DFT results

Calculations on ZnSbAs (P3m1) (on the lattice of HgSbAs) with DFT-PBEsol (remark: doubtful) yield a Fermi-surface average of vF of 8.174 10⁵ m/s.
Calculations on CoAg2Cu (P4/mmm) (on the lattice of CoPt2Cu) with rSCAN (remark: doubtful) yield a Fermi-surface average of vF of 5.050 10⁵ m/s.
Calculations on ZrZnPbAl (Pmmm) (-1.6% biaxial strain in the (001) plane) with DFT-PBEsol (remark: doubtful) yield a Fermi-surface average of vF of 5.766 10⁵ m/s.
Calculations on TaCu2Al (P4/mmm) with DFT-HSE06 yield a Fermi-surface average of vF of 7.115 10⁵ m/s, a GH of 77.60 GPa, a Young's modulus (Voigt–Reuss–Hill average) of 199.3 GPa, an elastic stiffness c11 of 250.2 GPa, an elastic stiffness c12 of 104.8 GPa and an elastic stiffness c13 of 126.1 GPa.
Calculations on PtCuO2 (R-3m) with DFT-PBEsol (remark: doubtful) yield a Fermi-surface average of vF of 3.382 10⁵ m/s.
Calculations on MgSe2 (P-3m1) with r2SCAN+D3(BJ) yield a Fermi-surface average of vF of 4.289 10⁵ m/s and a relative energy E_rel (reference: Pa-3 structure) of 500.0 meV atom⁻¹.
With WC, we obtain for L10 AuCu (+1.6% uniaxial strain along [110], other dimensions held) (remark: doubtful) a Fermi-surface average of vF of 9.398 10⁵ m/s.
With DFT-r2SCAN, we obtain for AuSn (Pm-3m) (remark: doubtful) a Fermi-surface average of vF of 13.20 10⁵ m/s.
With DFT-r2SCAN, we obtain for Sc2OsPd (P4/mmm) (remark: doubtful) a Fermi-surface average of vF of 5.252 10⁵ m/s.
Calculations on Ti3Sn (Pm-3m) (+3.38% shear strain between [110] and [001]) with OFR2 (remark: doubtful) yield a Fermi-surface average of vF of 1.845 10⁵ m/s.
Calculations on AuCu3-type uranium trialuminide (+1.5% uniaxial strain along [001]) with DFT-PBEsol (remark: not the ground state; doubtful) yield a Fermi-surface average of vF of 1.887 10⁵ m/s.
Calculations on trinickel aluminide (Ni3Al) (Cmmm) with MS-B86bl (remark: doubtful) yield a Fermi-surface average of vF of 2.514 10⁵ m/s.